Computed values

| crystal | space group | functional | Bi-site V_zz [×10²¹ V/m²] | EFG asymmetry parameter η at the Bi site | size of the Bi NMR quadrupolar coupling C_Q [MHz] | highest nuclear quadrupole resonance frequency of bismuth [MHz] | As-site V_zz [×10²¹ V/m²] | EFG asymmetry parameter η at the As site |
|---|---|---|---|---|---|---|---|---|
| La6Bi2AsSe3 | C2/m | r²SCAN+rVV10 | 2.81 | 0.33 | 28.7 | 4.74 | 1.33 | 0.25 |